We ran r2SCAN on Sr2Ni2Ge (C2/c) and found that its width of the hyperbolic region is 0.00 eV and its average interband ε₂ between 800 and 2500 nm is 27.

When Au2C3N3Sc8 (P-3m1, #164) is calculated with r2SCAN, the width of the hyperbolic region is 0.00 eV and the average interband ε₂ between 800 and 2500 nm is 28.

We ran r2SCAN on MgNiSi (I4/mmm) and found that its width of the hyperbolic region is 0.00 eV and its average interband ε₂ between 800 and 2500 nm is 18.

When Pd2SrZn3 (P6/mmm, #191) is calculated with r2SCAN, the width of the hyperbolic region is 0.00 eV and the average interband ε₂ between 800 and 2500 nm is 25.

When Hf2N2Zr (R-3m, #166) is calculated with r2SCAN, the width of the hyperbolic region is 0.00 eV and the average interband ε₂ between 800 and 2500 nm is 34.

We ran r2SCAN on Ba2Cu3Zn (Fmmm) and found that its width of the hyperbolic region is 0.00 eV and its average interband ε₂ between 800 and 2500 nm is 26.

We ran r2SCAN on Ge4IrLa2Zn3 (P-4m2, #115) and found that its width of the hyperbolic region is 0.00 eV and its average interband ε₂ between 800 and 2500 nm is 41.

When Sr2AgIn2 (C2/m) is calculated with r2SCAN, the width of the hyperbolic region is 0.00 eV and the average interband ε₂ between 800 and 2500 nm is 31.

We ran r2SCAN on Al4Au3CuLa2 (P-4m2, #115) and found that its width of the hyperbolic region is 0.00 eV and its average interband ε₂ between 800 and 2500 nm is 31.

We ran r2SCAN on AuCuLa2 (Pmc21, #26) and found that its width of the hyperbolic region is 0.00 eV and its average interband ε₂ between 800 and 2500 nm is 48.

We ran r2SCAN on MgAu2Zn3 (Immm) and found that its width of the hyperbolic region is 0.00 eV and its average interband ε₂ between 800 and 2500 nm is 44.

We ran r2SCAN on Pd5SnY (P4/mmm, #123) and found that its width of the hyperbolic region is 0.00 eV and its average interband ε₂ between 800 and 2500 nm is 19.

We ran r2SCAN on AsCa2Pt4Si3 (P-4m2, #115) and found that its width of the hyperbolic region is 0.00 eV and its average interband ε₂ between 800 and 2500 nm is 38.

We ran r2SCAN on Ba2In2Sn5 (P4/mmm, #123) and found that its width of the hyperbolic region is 0.00 eV and its average interband ε₂ between 800 and 2500 nm is 49.

When In2Ir3Mg (P4/mmm, #123) is calculated with r2SCAN, the width of the hyperbolic region is 0.00 eV and the average interband ε₂ between 800 and 2500 nm is 21.

When NiY3Zn (Fmmm, #69) is calculated with r2SCAN, the width of the hyperbolic region is 0.00 eV and the average interband ε₂ between 800 and 2500 nm is 40.

When Sc5Au4Al (P4/mmm) is calculated with r2SCAN, the width of the hyperbolic region is 0.00 eV and the average interband ε₂ between 800 and 2500 nm is 26.

We ran r2SCAN on InScZr2 (P4/mmm, #123) and found that its width of the hyperbolic region is 0.00 eV and its average interband ε₂ between 800 and 2500 nm is 45.

We ran r2SCAN on indium (I41/acd, #142) and found that its width of the hyperbolic region is 0.00 eV and its average interband ε₂ between 800 and 2500 nm is 78.

When Ag2InMg4Pd (R-3m, #166) is calculated with r2SCAN, the width of the hyperbolic region is 0.00 eV and the average interband ε₂ between 800 and 2500 nm is 26.

When NbPdAl (I4mm) is calculated with r2SCAN, the width of the hyperbolic region is 0.00 eV and the average interband ε₂ between 800 and 2500 nm is 31.

We ran r2SCAN on lutetium (R-3m, #166) and found that its width of the hyperbolic region is 0.08 eV and its average interband ε₂ between 800 and 2500 nm is 28.

When V8Cr2Co (C2/m) is calculated with r2SCAN, the width of the hyperbolic region is 0.00 eV and the average interband ε₂ between 800 and 2500 nm is 64.

We ran r2SCAN on Sr2IrCu3Ga4 (P-4m2) and found that its width of the hyperbolic region is 0.00 eV and its average interband ε₂ between 800 and 2500 nm is 42.